Simulation summary

monoclinic Ta2LuYO8 (C2, No. 5), fluorine substituting for oxygen (site 4 of 4), F doping level: 6.25% by DFT (PBEsol) => total spin moment ms of the cell 1 Bohr magnetons, largest on-site spin moment 0.403 Bohr magnetons
tetragonal BiZr2Sc2As (I4mm, No. 107), neutral vacant bismuth site, 30 atoms per supercell by r2SCAN meta-GGA => average outward relaxation of the first-neighbor shell around the defect -0.092 Å, maximum change in position of a host atom 0.180 Å
Au5Ni, (100) surface slab, ~13 Å slab cut parallel to {100} of the tetragonal parent structure, with Cu occupying the outermost Au sites by HSE06 hybrid DFT => calculated VBM–CBM gap 0.00 eV
orthorhombic barium zincate (Pna2_1, No. 33) by HSE12 => calculated min. direct gap 4.264 eV
monoclinic ordered ZrS0.4Se1.6 (C2/m, No. 12) by HSE06+D3(BJ) => calculated largest gap near EF 1.044 eV, calculated E_gap (HOMO-LUMO) 1.044 eV
(10-11)-oriented rhombohedral PtRh surface (R-3m, No. 166), thickness t = 9.4 Å by DFT (PBEsol) => specific surface energy 2.36 J/m²
SnPt3S4Se4 (P3m1), neutral Se vacancy (site 2 of 4), 36-atom cell by sX-LDA => calculated E_gap (HOMO-LUMO) 0.140 eV
(110)-oriented L21 SnNi2Nb surface, thickness t = 10.8 Å by r2SCAN meta-GGA => specific surface energy 1.46 J/m²
(10-11)-oriented rhombohedral LuYO3 surface (R-3, No. 148), thickness t = 9.3 Å by MACE-MPA-0 (machine-learned potential) => specific surface energy 1.63 J/m²
tetragonal Cu3Ta (P4/mmm, No. 123), neutral vacant copper site (13-fold site), 32 atoms per supercell by AM05 => electronic density of states near the Fermi level (within about 0.4 eV) 0.616 states/eV per atom
orthorhombic Sn4Pd5Ag6Cu (Fmm2, No. 42) by GAM (remark: doubtful: it includes the strain energy of another functional's geometry) => ΔHf -0.27 eV atom⁻¹
ScAuCuGa (F-43m), (110) surface, 8.9 Å film by HSE06 hybrid DFT (remark: doubtful: it includes the strain energy of another functional's geometry) => specific surface energy 1.21 J/m²
orthorhombic Ti2MgCaO6 (Pmn2_1, No. 31) by DFT (PBEsol) => hole effective mass mh* harmonically averaged over directions 0.816 m_0
(010)-oriented orthorhombic NbYN2 surface (Pnma, No. 62), thickness t = 4.9 Å by r2SCAN meta-GGA => mean NN distance 2.047 Å, slab thickness between the outermost nuclei 3.283 Å, shortest interatomic distance 1.920 Å
monoclinic ScSb3Se4Te2 (Pm, No. 6), 2D sheet, 1L by DFT-LDA (remark: doubtful) => E_vac − E_VBM 4.90 eV
tetragonal AgPd7Se2 (I4/mmm, No. 139), neutral vacant palladium site (12-fold site), 30 atoms per supercell by r2SCAN meta-GGA => electronic density of states near the Fermi level (within about 0.4 eV) 0.610 states/eV per atom